First-principles data

| compound | space group | case | method | remark | result |
|---|---|---|---|---|---|
| In3SbTe2(100) surface | Immm | t_film = 4.3 Å | LDA | doubtful: it includes the strain energy of another functional's geometry | surface energy 0.45 J/m² |
| AlGaSe3 | - | neutral aluminum antisite on the gallium site in a sheet, periodic cell with 60 atoms | r2SCAN | - | electron affinity 3.92 eV |
| Zr3Ba4O10 | I4/mmm | phosphorus atom occupying an oxygen lattice site (site 3 of 4), 1/20 substitution | DD-RSH-CAM | doubtful | net spin moment of the cell 1 μB; largest spin moment on one atom 0.637 μB |
| wurtzite-derived Mg2PN3 | - | cadmium atom occupying a phosphorus lattice site, Cd doping level: 25% | DD-r²SCANH | doubtful: the k-mesh, or the interpolation on it, may be too coarse | computed gap between filled and empty levels 0.224 eV |
| Hf5Ti3Zn2 | Amm2 | - | r2SCAN | - | density 10.10 g/cm³; mean distance to the nearest neighbour 2.886 Å; lattice constant a 4.435 Å; lattice constant b 4.380 Å; lattice constant c 19.74 Å; mean distance from Ti to its 12 nearest neighbours 3.040 Å |
| delafossite PdCoO2 | R-3m | Ga substituting for Pd, 1 in 7 | PBEsol | - | density of states within about 0.4 eV of the Fermi level 0.284 states/eV per atom |
| SnCdK2 | Cmcm | - | HSE06 | - | computed widest gap near the Fermi level 0.285 eV; computed gap between filled and empty levels 0.285 eV |
| Mo2CoAl9 | P1 | - | SCAN+rVV10 | - | density of states within about 0.4 eV of the Fermi level 0.469 states/eV per atom |
| SrMnRhGe2 | - | (100) film, about 8 Å thick, with Ti for the outermost Mn | HSE06 | doubtful | work function 3.76 eV |
| Zn2GeSi2O8 | P-1 | neutral vacant silicon site, periodic cell with 26 atoms | r2SCAN | - | computed widest gap near the Fermi level 2.509 eV; computed gap between filled and empty levels 0.000 eV |
| Y5Ge2O12 | C2/m | selenium atom occupying an oxygen lattice site (site 3 of 4), 1/24 substitution | LDA | - | density of states within about 0.4 eV of the Fermi level 0.000 states/eV per atom |
| Pd3Mo | I4/mmm | - | vdW-DF3-opt2 | - | density of states within about 0.2 eV of the Fermi level 0.776 states/eV per atom; mean Fermi velocity 3.730 10⁵ m/s |